Computed values

- cobalt nickel silicide (CoNiSi) (Pnma, #62), (100) facet, thickness t = 9.8 Å: DFT-PBEsol work function 4.44 eV